DFT results

Q: What does r2SCAN+U give for orthorhombic MgZnMnO4 (magnesium zinc manganese oxide) in Imma, No. 74 (evaluated at temperature T = 300 K)?
A: The lattice thermal conductivity κL in the a direction is 23 W/(m·K), the κL,b is 17 W/(m·K) and the κph ∥ c is 19 W/(m·K).

Task: estimate the DFT-r2SCAN result for BaTiSi3O9 in P-6c2.
Answer: upper limit of the phonon spectrum 1135 cm^-1, mean phonon frequency 480 cm^-1, Debye temperature ΘD based on the mean phonon frequency ⟨ω⟩ 921 K, maximum phonon gap 111 cm^-1, E_ZPE 89.2 meV atom⁻¹ and isochoric specific heat capacity (298 K) 0.553 J g⁻¹ K⁻¹

Task: estimate the DFT-r2SCAN result for hexagonal Zr6CoAl2 intermetallic in P-62m, No. 189.
Answer: pressure dependence ∂νi/∂P of the highest-frequency vibration 4.8 cm-1/GPa, Grüneisen constant of the highest-frequency vibration 1.68, minimum mode Grüneisen parameter for frequencies at or above 50 cm-1 -0.4 and modulus of volume elasticity 109 GPa

Task: estimate the DFT-HSE06 result for monoclinic Ag2Al2Te3S in C2, No. 5.
Answer: high-frequency dielectric constant ε∞ 6.74, n 2.60, double refraction 0.060, sub-bandgap reflectance 0.197 and electronic part of the polarisability (αel) 34.6 Å³ per formula unit

Q: What does r2SCAN+rVV10 give for tetragonal Tl2CdSnTe4 (thallium cadmium tin telluride) in I-42m, No. 121 (evaluated at temperature T = 300 K)?
A: The κL is 0.38 W/(m·K), the kL (no isotope scattering) is 0.38 W/(m·K), the lattice thermal conductivity at a crystallite size of 100 nm is 0.33 W/(m·K), the phonon thermal diffusivity is 0.31 mm²/s, the constant-volume heat capacity is 1.25 MJ/(m³ K) and the mode-heat-capacity-weighted average anharmonic linewidth as a percentage of frequency is 6.6.

Q: What does DFT-r2SCAN give for fergusonite-type EuTaO4 (evaluated at temperature T = 300 K)?
A: The third- to second-order force ratio F3/F2 in percent at classical thermal displacements is 15, the % of heat-carrying phonon scattering from 4ph processes is 5 and the wave-like tunneling share of κL in percent is 6.

Q: What does DFT-r2SCAN give for tetragonal YNbO4 in I41/a?
A: The highest infrared-active longitudinal optical mode frequency is 831 cm^-1.

Task: estimate the r2SCAN+U result for delafossite CuCoO2 in R-3m, No. 166.
Answer: vibrational free energy at 50 K 77 meV atom⁻¹, vibrational free energy at 100 K 76 meV atom⁻¹, vibrational free energy at 200 K 68 meV atom⁻¹, vibrational free energy at 298 K 55 meV atom⁻¹, vibrational free energy at 600 K -22 meV atom⁻¹ and vibrational free energy at 1000 K -176 meV atom⁻¹

Q: What does r2SCAN+U give for monoclinic SrCoGe2O6 in C2/c, No. 15 (evaluated at temperature T = 600 K)?
A: The phonon frequency below which 50% of the heat is carried for a grain size of 100 nm is 67 cm^-1 and the phonon frequency below which 90% of the heat is carried for a grain size of 100 nm is 231 cm^-1.

Q: What does DFT-r2SCAN give for tetragonal Cu2AuPSe4 in I-42m, No. 121 (remark: has imaginary modes)?
A: The most imaginary phonon frequency is -14 cm^-1.

Task: estimate the DFT-r2SCAN result for orthorhombic Pr3Zn11 intermetallic in Immm, No. 71.
Answer: ħω_p 3.3 eV, root-mean-square Fermi velocity 0.44 ×10⁶ m/s, N_↑(EF) + N_↓(EF) 0.41 per eV per atom, electron-phonon interaction constant λel-ph 0.58, electron-phonon coupling parameter for transport 0.61 and λtr-weighted median phonon energy 10 meV

Q: What does HSE06 with spin–orbit coupling give for mobile holes (h⁺) in tetragonal PtSO4 in P42/m, No. 84?
A: The absolute Seebeck coefficient S(T = 600 K) at doping level N = 1e+18 cm⁻³ is 798 μV K⁻¹, the absolute Seebeck coefficient S(T = 600 K) at doping level N = 1e+19 cm⁻³ is 600 μV K⁻¹, the absolute Seebeck coefficient S(T = 600 K) at doping level N = 1e+20 cm⁻³ is 402 μV K⁻¹ and the absolute Seebeck coefficient S(T = 600 K) at doping level N = 1e+21 cm⁻³ is 211 μV K⁻¹.

Task: estimate the r2SCAN+U result for monoclinic GaV2O5 (gallium vanadium oxide) in C2/c, No. 15 (evaluated at temperature T = 300 K).
Answer: third- to second-order force ratio F3/F2 in percent at classical thermal displacements 16, % of heat-carrying phonon scattering from 4ph processes 17 and wave-like tunneling share of κL in percent 20

Task: estimate the DFT-r2SCAN result for monoclinic Sr4AlNbO8 (strontium aluminum niobium oxide) in P21/c, No. 14.
Answer: static εr 28.7
In experiments on Sr4AlNbO8 (P21/c), the static permittivity is 22 (ceramic, microwave frequency).

Task: estimate the r2SCAN+rVV10 result for monoclinic NaTlAc2Te4 (sodium thallium actinium telluride) in P2/m, No. 10.
Answer: RMS atomic displacement (Ac, a axis, 298 K) 0.103 Å, root-mean-square displacement of actinium atoms along b at 298 K 0.098 Å, u_rms,∥c(Ac, 298 K) 0.130 Å, RMS atomic displacement (Te, a axis, 298 K) 0.119 Å, root-mean-square displacement of tellurium atoms along b at 298 K 0.113 Å and u_rms,∥c(Te, 298 K) 0.121 Å

Q: What does r2SCAN+U give for tetragonal BiMnO4 (bismuth manganese oxide) in I41/amd, No. 141?
A: The net magnetic moment μ is 0.33 μ_B/atom.

Q: What does DFT-r2SCAN give for CuAl in P21/m?
A: The ħω_p is 6.2 eV, the root-mean-square Fermi velocity is 0.97 ×10⁶ m/s, the ħω_ln is 20 meV, the Allen–Dynes root-mean-square phonon frequency ω2 is 27 meV, the product λ⟨ω²⟩ of electron-phonon coupling strength and mean-square phonon energy is 170 meV² and the energy below which phonons contribute 50% of the EPC constant λ is 20 meV.

Q: What does r2SCAN+U and HSE06 give for monoclinic Ba2MnO3 (barium manganese oxide) in C2/c, No. 15?
A: The position of the strongest infrared absorption band is 393 cm^-1, the maximum IR mode intensity is 533 km/mol, the total integrated IR intensity is 3686 km/mol and the highest infrared-active longitudinal optical mode frequency is 612 cm^-1.

Q: What does r2SCAN with spin–orbit coupling give for cubic Na3PSe4 in I-43m, No. 217?
A: The 900 K intrinsic carrier concentration is 9.5e+15 cm^-3.

Q: What does DFT-r2SCAN give for orthorhombic Pr2TiO5 (praseodymium titanium oxide) in Pnma, No. 62 (evaluated at temperature T = 600 K)?
A: The lattice thermal conductivity κL of an individual 100 nm crystallite along the a axis is 1.7 W/(m·K), the lattice contribution to the thermal conductivity along b within one grain of size 100 nm is 3.2 W/(m·K) and the lattice thermal conductivity κL of an individual 100 nm crystallite along the c axis is 1.6 W/(m·K).

Task: estimate the DFT-r2SCAN result for K2ZrF6 in Cmcm (remark: has imaginary modes).
Answer: high-frequency dielectric constant ε∞ 2.25, n 1.50, double refraction 0.022, sub-bandgap reflectance 0.040, electronic part of the polarisability (αel) 9.09 Å³ per formula unit and highest infrared-active longitudinal optical mode frequency 564 cm^-1
In experiments on K2ZrF6 (monoclinic, C2/c), the refractive index is 1.455 (at 589 nm).

Q: What does DFT-r2SCAN give for triclinic AgAlSi3O8 in P-1, No. 2?
A: The volume is 13.1 Å³ per atom.

Q: What does r2SCAN+rVV10 give for Bi3ScS6 in R-3?
A: The pressure dependence ∂νi/∂P of the highest-frequency vibration is 3.4 cm-1/GPa, the Grüneisen constant of the highest-frequency vibration is 0.57, the minimum mode Grüneisen parameter for frequencies at or above 50 cm-1 is 0.3 and the modulus of volume elasticity is 55 GPa.

Q: What does r2SCAN and r2SCAN+rVV10 give for orthorhombic HgCd2S3 (mercury cadmium sulfide) in Cmc21, No. 36 (remark: signs depend on the cell's orientation)?
A: The optical-phonon contribution to the Pockels tensor element r33 is 4.32 pm/V, the optical-phonon contribution to the Pockels tensor element r23 is -2.17 pm/V, the optical-phonon contribution to the Pockels tensor element r42 is -1.41 pm/V, the optical-phonon contribution to the Pockels tensor element r51 is -1.39 pm/V and the optical-phonon contribution to the Pockels tensor element r13 is -1.28 pm/V.

Q: What does r2SCAN+U give for triclinic NiTa2Te2O10 in P-1, No. 2 (evaluated at temperature T = 600 K)?
A: The phonon frequency below which 50% of the heat is carried for a grain size of 100 nm is 63 cm^-1 and the phonon frequency below which 90% of the heat is carried for a grain size of 100 nm is 377 cm^-1.

Q: What does DFT-HSE06 give for cubic Ba2CrSbO6 in Fm-3m, No. 225?
A: The high-frequency dielectric constant ε∞ is 4.39, the n is 2.09, the double refraction is 0.000, the sub-bandgap reflectance is 0.125 and the electronic part of the polarisability (αel) is 16.6 Å³ per formula unit.

Task: estimate the r2SCAN with spin–orbit coupling result for conduction electrons in orthorhombic CaCrO4 (calcium chromium oxide) in Cmcm, No. 63.
Answer: absolute Seebeck coefficient S(T = 900 K) at doping level N = 1e+18 cm⁻³ -873 μV K⁻¹, absolute Seebeck coefficient S(T = 900 K) at doping level N = 1e+19 cm⁻³ -675 μV K⁻¹, absolute Seebeck coefficient S(T = 900 K) at doping level N = 1e+20 cm⁻³ -476 μV K⁻¹ and absolute Seebeck coefficient S(T = 900 K) at doping level N = 1e+21 cm⁻³ -278 μV K⁻¹

Task: estimate the DFT-r2SCAN result for monoclinic LiAlAs2O7 in C2, No. 5 (evaluated at temperature T = 600 K).
Answer: frequency at 50% cumulative lattice thermal conductivity 85 cm^-1 and frequency at 90% cumulative lattice thermal conductivity 322 cm^-1

Task: estimate the r2SCAN with spin–orbit coupling result for Si3C in P-4m2 (remark: The undoped crystal's own electrons and holes change the coefficient by 10 μV/K or more up to 10²⁰ per cm³ at 300 K, up to 10²¹ at 600 K and up to 10²¹ at 900 K, and the second set's often at heavier doping and lower temperature too. Those values hang on the overlap, and on giving electrons and holes the same relaxation time. r2SCAN can close a real gap. HSE06 gives these bands no gap).
Answer: S (undoped, 300 K) 12 μV K⁻¹, S (undoped, 600 K) 34 μV K⁻¹ and S (undoped, 900 K) 50 μV K⁻¹

Task: estimate the DFT-HSE06 result for trigonal Ag3Co(CN)6 in P-31m, No. 162.
Answer: high-frequency dielectric constant ε∞ 3.01, n 1.73, double refraction 0.118, sub-bandgap reflectance 0.072 and electronic part of the polarisability (αel) 27.2 Å³ per formula unit

Q: What does r2SCAN+U and HSE06 give for Co2GeF8 in P-1?
A: The static εr is 6.3.

Q: What does DFT-r2SCAN give for monoclinic In2Ti2O7 (indium titanium oxide) in C2/m, No. 12?
A: The RMS atomic displacement (O, a axis, 298 K) is 0.088 Å, the root-mean-square displacement of oxygen atoms along b at 298 K is 0.109 Å and the u_rms,∥c(O, 298 K) is 0.105 Å.